Computed values

HfCaLi2F8 (No. 82), substitutional oxygen on the fluorine site (next to 1 Hf and 1 Li), 1 in 32
functional: PBE0
computed gap between filled and empty levels: 4.835 eV
net spin moment of the cell: 1 μB
largest spin moment on one atom: 0.831 μB

Ni3Sb2As2(010) (No. 14), 9.5 Å film
functional: BLYP
remark: doubtful: it includes the strain energy of another functional's geometry
surface energy: 0.5 J/m²